Computed values

According to optB86b-vdW on r2SCAN geometries, vacancy-mediated migration of Be in RuTi [#221] (on the Ru sublattice, in a pair with one Ru vacancy) (remark: not checked against measurements; a structure wasn't relaxed in its final electronic state; an upper bound; activation energies built on it missed their lab check) has a barrier to long-range 3D migration of 3.77 eV.
At the RPBE level, titanium dioxide (TiO2) [#136] (rutile-type structure, shear on (010) along [001], other stresses relaxed) (remark: not checked against measurements; in r2SCAN an instability sets in before the peak) shows an engineering shear strain γm corresponding to the stress maximum of 31.5 %.
According to r2SCAN molecular dynamics, a recoiling Hf atom in HfO2 (monoclinic baddeleyite structure, axes a < b < c, β = 99°, bonded to 7 O, 192-atom cell at 0 K, kicked along [-1 -0.09 0.02], 47° from pointing at a bonded neighbour, on a line that passes 0.8 Å from the O atom 3.5 Å ahead, one trajectory after a recoil of 51.4 eV) has a PKA displacement at t = 8.85 fs of 0.65 angstrom, a PKA displacement at t = 13.48 fs of 0.97 angstrom, a PKA displacement at t = 18.3 fs of 1.29 angstrom, a PKA displacement at t = 28.62 fs of 1.93 angstrom, a PKA displacement at t = 40.91 fs of 2.55 angstrom and a PKA displacement at t = 62.33 fs of 3.40 angstrom.
At the r²SCAN level, the complex formed by a Ge substitutional on Si and a vacant C site in 4H-silicon carbide [#186] (at the hexagonal Si site and the quasi-cubic C site, total magnetic moment 0 μB (charge 0) and 1 μB (charge -1), metastable state of charge -1) shows a generalized coordinate change ΔQ, charge states 0/-1 of 1.86 amu^½ Å and a peak atomic displacement for the 0/-1 charge-state pair of 0.13 angstrom.
At the RPBE on rescaled r2SCAN geometries level, a freestanding 1.78-nm-thick (111)-oriented thin film of osmium monosilicide (OsSi) [#221] (21 atomic planes thick, silicon outermost on each side) (remark: this method missed its lab check on elements' work functions) shows a workfunction ϕ of 4.94 eV.
At the r2SCAN + T-matrix and Boltzmann transport level, an As substitutional on O in indium gallium zinc oxide (ZnInGaO4) [#160] (ordered cell, site: O (nearest neighbors 1 Ga, 3 Zn), charge state: -1, defect conc.: 1e20 cm^-3, carrier scattering excluded) (remark: this method missed its lab check on dopants that give free carriers; the defect's scattering is probably a little low; the change in the bonds probably reaches beyond the atoms calculated; the real, disordered material conducts heat much less well) shows an average defect scattering rate of 0.5 THz phonons from the force-constant difference alone of 0.029 ns⁻¹, an average defect scattering rate of 1 THz phonons from the force-constant difference alone of 0.59 ns⁻¹, an average defect scattering rate of 1.5 THz phonons from the force-constant difference alone of 5.2 ns⁻¹, an average defect scattering rate of 2 THz phonons from the force-constant difference alone of 43 ns⁻¹, an average defect scattering rate of 3 THz phonons from the force-constant difference alone of 75 ns⁻¹ and an average defect scattering rate of 4 THz phonons from the force-constant difference alone of 77 ns⁻¹.
According to HSE06 on r2SCAN geometries, Au substituting for Si at an undissociated 60° dislocation in silicon (Si) [#227] (Burgers vector 1/2⟨110⟩, line along ⟨110⟩, glide plane (111), core structure: glide set, with a 5/7 ring and its core atoms paired along the line, one defect per 15.4 Å of line) (remark: the same calculation in r2SCAN missed its lab check) has a segregation energy to the dislocation for charge state 0, sign chosen so that positive means attraction of 1.74 eV, a segregation energy to the dislocation for charge state +1, sign chosen so that positive means attraction of 2.03 eV and a segregation energy to the dislocation for charge state -1, sign chosen so that positive means attraction of 1.51 eV.
According to a mean-field microkinetic model on rev-vdW-DF2 (worse than guessing on published processes), thermal ALD growth of Mo on the (111) surface of molybdenum by successive exposures to bis(cyclopentadienyl)dihydridomolybdenum(IV), O3 and H2 (doses: 10 Pa for 2 s then 100 Pa for 10 s then 100 Pa for 10 s, with 5 s purges) (remark: this model missed its lab check; the precursor already loosens a ligand as it lands; the model has no sink for the precursor's carbon, so any that stays limits growth; saturation is unsure, as dense layers rebuild the surface; no growth of Mo, with solid MoO2 favoured; that may be false, as this functional puts deposition too far uphill) has a net GPC (Mo, 100 °C) of 0.00 atoms/nm² and a net GPC (Mo, 200 °C) of 0.00 atoms/nm².
According to r2SCAN ΔSCF on r2SCAN+rVV10 geometries, a surface Ag atom (bonded to H and 9 Ag; 0.1 Å above the adsorbate-free surface's top heavy atom; one of 3 alike) beside the adsorbed product of the step H2O → OH* + H* (H2O dissociates at a bond to H) on bare Ag(111) (coverage 0.87 per nm²) (remark: the product may have lower forms) has a BE(Ag 3d5/2) relative to the Fermi edge with single-line experimental calibration of 368.23 eV, an Ag 3d5/2 core-level shift with respect to the substrate line of -0.08 eV, an Ag 3d5/2 initial-state shift vs. the substrate line of -0.11 eV and a final-state (screening) contribution to the Ag 3d5/2 binding energy shift from the substrate line of 0.03 eV.
According to r2SCAN+rVV10, the band of the O-H stretch of hydrogen-bonded OH bonded to Si (the higher in wavenumber of 2 such; one mode per cell) at the reacting site after the step O-SiMe3* + ZrCp(NMe2)3 → O-Zr(C5H5)(NMe2)2* + SiMe3(NMe2) (earlier: SiMe3(NMe2) binds at O-H and loses NMe2 as HNMe2) on α-cristobalite SiO2(101) with 4.9 single silanols per nm² (1.6 nm² cell) (remark: such values missed their lab check in r2SCAN+rVV10; the product may have lower forms; rough for a hydrogen-bonded group) has a ν_anh (Morse estimate) of 3309 cm⁻¹.
According to PBEsol ΔSCF on r2SCAN geometries, the complex formed by a Si substitutional on Al and an Y substitutional on Al in corundum (alumina) (charge +1, atom: Si with 6 O at 1.79 to 1.86 Å, part of the defect) (remark: such values missed their lab check; the frozen core may make Si's shifts 10 to 20% too large) has a Si 2p XPS chemical shift vs. Si on the Al site (q = +1) of -0.15 eV.
At the rev-vdW-DF2 level, the band of the rock of PH2 bonded to Si (one mode per cell) at the reacting site after the step PH3(g) → PH2* + H* (at the two atoms of one dimer (bare Si and bare Si)) on clean Si0.75Ge0.25(001) with the 2×1 reconstruction (supercell cross-section 2.4 nm²) (remark: the product may have lower forms) shows a harmonic vibrational frequency of 668 cm⁻¹.
According to PBEsol ΔSCF on r2SCAN geometries, the complex formed by a Si substitutional on In and a Zn substitutional on In in bixbyite indium oxide [#206] (charge 0, on the In site with 6 O at 2.13 to 2.23 Å, atom: Si with 4 O at 1.65 to 1.70 Å, part of the defect) (remark: such values missed their lab check; the frozen core may make Si's shifts 10 to 20% too large) has a Si 2p XPS chemical shift vs. Si on the In site (q = +1) of -0.87 eV.
At the RPBE ΔSCF on r2SCAN+rVV10 geometries level, a surface Pt atom (bonded to 9 Pt, and to Xe of the adsorbate; level with the adsorbate-free surface's top heavy atom) beside reacted XeF2 (split into Xe (on Pt) and 2 × F (on Pt)) on clean Pt(111) (0.94 nm⁻² coverage) (remark: its lab check passed, but had no case like this; other products may be lower) shows a BE(Pt 4f7/2) relative to the Fermi edge with single-line experimental calibration of 70.72 eV and a Pt 4f7/2 core-level shift with respect to the substrate line of -0.34 eV.
According to HSE06 on r2SCAN geometries, an O atom (bonded to 1 In, 1 Ga and 1 Zn; 3.40 Å from the defect) at an O vacancy holding one H (charge +1; as H on metal; the missing O was bonded to 2 In and 2 Ga; nearest metals Ga at 1.9 Å, In at 2.3 Å, Ga at 2.5 Å, In at 2.8 Å and Ga at 3.6 Å) in amorphous 2:3:1 indium-gallium-zinc oxide (remark: such values missed their lab check; a learned potential made the glass) has a ¹⁷O quadrupolar coupling constant C_Q of 4.86 MHz.
At the r2SCAN+rVV10 level, V_O defect in the interface region of SiO2 on Si(001) (0.0 Å into the Si from interface 1, total charge 0, reaction: among the atoms of Si-Si + HCl, a step that breaks Si-Si and Cl-H and forms Si-H, Si-H and Si-Cl) (remark: one path at one site in one model; a more direct path may be much lower; not checked against measurements) shows a ΔETS vs. neutral site + HCl(g) of 1.48 eV.
According to ωB97M-V//ωB97X-D3(BJ), the gas-phase protolysis Ti(CH3)2Cp2 + HI → Ti(CH3)2CpI + CpH (remark: this method missed its lab check on activation energies) has a TS enthalpy at 298 K relative to separated reactants (singlet pathway, step 1 of 2) of 100.7 kJ/mol.
According to HSE, In on Ga's site next to Li on Ga's site in wurtzite GaN [P63mc] (charge 0, spin 1, about C1 symmetry, nucleus: N with 3 Ga at 1.94 to 1.95 Å and 1 Li at 2.24 Å, 3.55 Å from the atom with the most spin) has a spin-up minus spin-down p occupation in the atom's PAW sphere of 0.496 electrons.
At the r2SCAN on HSE06 geometries level, the complex formed by a Cl substitutional on O and a La substitutional on Zr in baddeleyite (zirconia) (charge +1, spin 1/2, on the O site with 3 Zr at a mean 2.09 Å, about C1 symmetry, nucleus: Zr with 6 O at 2.03 to 2.32 Å and 1 Cl at 2.49 Å, 2.32 Å from the atom with the most spin) (remark: this charge is never the stable one; the isotropic part is numerically unsure by about 3 MHz; the isotropic part lacks core polarization; in a test radical the isotropic part was over 25% off the all-electron value) shows a ⁹¹Zr isotropic hyperfine coupling constant of 6.42 MHz.
According to HSE, a regular Si-O bond near the interface of amorphous Al2O3 on amorphous SiO2 (0.4 Å into the amorphous Al2O3 from interface 1, total charge 0, reaction: Si-O + HF → Si-F + H-O) (remark: one path at one site in one model; an end point may not be fully relaxed; the path dips below its start; not checked against measurements) has a forward reaction barrier of 1.90 eV and a ΔE_rxn of 1.11 eV.
At the DD-r2SCAN level, the complex formed by a Li substitutional on Be and H in an interstitial position in wurtzite beryllium oxide (ground-state configuration in each charge state) (remark: the pair may not be bound; not checked against measurements) shows a lowest of the three principal elastic dipole components, charge -2, Fermi level pinned to the VBM (positive = lattice dilation) of 10.4 eV, an intermediate principal component of the defect elastic dipole in charge state -2, Fermi energy at the valence-band maximum, positive for a defect that expands the host of 22.2 eV and a largest eigenvalue of the defect force-dipole tensor at charge -2, with the Fermi level at the valence band edge (positive when the defect expands the lattice) of 23.2 eV.
According to HSE06//r2SCAN+rVV10, the reaction NH2(surface) + 1/2 Br2(g) → Br(surface) + 1/2 N2(g) + H2(g) on β-Si3N4(10-10) with 4.5 NH2 and 4.5 NH per nm², after Br-for-NH2 exchange at 0.8 per nm² (1.32 nm^2 surface supercell) (remark: not checked against measurements) has an average reaction energy from zero to this coverage of 0.34 eV.
According to CCSD(T)//ωB97X-D3(BJ), the gas-phase reaction WH(O)F3 + H2 → WH2(O)F2 + HF (remark: the same calculation in ωB97M-V missed its lab check on transition metals' reaction enthalpies) has an enthalpy change of the reaction at 298 K of 99.2 kJ/mol.
According to HSE06 on r2SCAN geometries, an O atom (bonded to 3 Ga; 3.65 Å from the defect) at an O vacancy holding one H (charge -1; as H on metal; the missing O was bonded to 3 Ga; nearest metals Ga at 1.8 Å, Ga at 1.8 Å, Ga at 2.0 Å, Ga at 3.3 Å and Ga at 3.6 Å) in amorphous ternary oxide containing indium and gallium in a mole ratio of 1 to 5 (remark: such values missed their lab check; a learned potential made the glass; metals trap two of the electrons, and in HSE06 such forms are almost never as stable as charge +1) has a ¹⁷O quadrupolar coupling constant C_Q of 6.94 MHz.
At the r2SCAN+rVV10 level, the band of the S-H stretch of weakly hydrogen-bonded SH bonded to Ge (one mode per cell) at the reacting site after the step S-H* + SiMe3(NMe2) → S-SiMe3* + HNMe2 on SH/H-terminated Ge(100)-(2×1) (one of each per dimer, all SH on the same side of the dimer row) (supercell cross-section 1.3 nm²) (remark: not checked against measurements; the product may have lower forms) shows a per-cell infrared absorption intensity for light polarized normal to the surface of 1.3 km/mol.
At the rev-vdW-DF2 level, O loss from WO2Cl2* to give WOCl2* and O* on the Si-terminated (112) facet of tetragonal-phase WSi2 already carrying 18.5 W adatoms per nm² (cell cross-section 1.24 nm^2) (remark: this method missed its lab check on clean surfaces' barriers; the surface itself rearranges; an adsorbed state may be short-lived; it may split as it lands; the barrier may be too high, as the path starts above the reactants' lowest state; the layer is metastable; only an estimate, as no saddle converged; further bonds break past the saddle) shows an activation energy from the adsorbed reactant of 1.18 eV.
According to HSE06 (relaxed in HSE06), interstitial F in amorphous Ga-Zn oxide (Ga:Zn = 5:1) (at a site where it rests at charge -1 as a fluoride ion, with F bonded to Ga at 1.96 Å, Zn at 2.23 Å, Fermi level at the conduction band minimum, against ½F2) (remark: a learned potential made the glass; not checked against measurements; one site in one model) has an energy of formation for charge state -1 of -3.77 eV.
At the r2SCAN+rVV10 level, the Pt(111)/w-Al0.67Sc0.33N(0001)/Pt(111) capacitor in short circuit (8 cation planes thick, ordered alloy with zigzag chains of the rarer cation, fcc Pt strained to fit the film, abrupt single-domain model, polarized from bottom to top, with one N vacancy in the layer of cation plane 2 from the bottom, one per 55 Å², neutral cell, planes counted from the interface that the polarization points away from) (remark: not checked against measurements) shows a mean Bader charge per cation in cation plane 1 of 2.21 e, a mean Bader charge per cation in cation plane 2 of 2.00 e, a mean Bader charge per cation in cation plane 3 of 2.23 e, a mean Bader charge per cation in cation plane 4 of 2.23 e, a mean Bader charge per cation in cation plane 5 of 2.23 e and a mean Bader charge per cation in cation plane 6 of 2.23 e.
According to RPBE on r2SCAN geometries, Ag migration by the interstitial mechanism in Hf [P63/mmc] (remark: the same calculation in r2SCAN missed its lab check) has an energy of the highest transition state relative to the substitutional impurity of 3.25 eV.
At the r²SCAN level, substitutional gallium on an hafnium site in a-Hf41Si11N48 (avg. over sites) (remark: not checked against measurements; a learned potential made the glass) shows a formation energy of the substitutional atom, bulk Ga and Hf references of 3.11 eV.
According to RPBE//rev-vdW-DF2, an adsorbed Cl atom on the Si-terminated Mo3Si(110) surface precovered with 8.9 C atoms/nm² (cell cross-section 1.35 nm^2) (remark: the same calculation in rev-vdW-DF2 missed its lab check on clean surfaces; the surface itself rearranges; may include a further rebuilding of the surface) has an Ead (negative = bound) of -3.39 eV and a change in adsorption energy relative to the clean surface (positive = weaker binding) of -0.52 eV.
According to rev-vdW-DF2, the reaction Cu(hfac)(cod)* → Cu(cyclo[CH2CH2CHCHCH2CHCHCH])(hfac)* + H* on Al-terminated θ-CuAl2(001) precovered with 15.9 Al per nm² (1.83 nm² cell, cod: 1,5-cyclooctadiene, hfac: hexafluoroacetylacetonate) has a length of the breaking C-H bond in the transition state of 1.87 angstrom, a ν‡ (magnitude of the imaginary frequency, fixed slab) of 624 cm⁻¹ and a ΔE_ZPE‡ for the forward reaction of -0.22 eV.